Compound  Symmetry  Functional  me* [m_e]
PaTl5S5  C2/m  r²SCAN+rVV10  1.10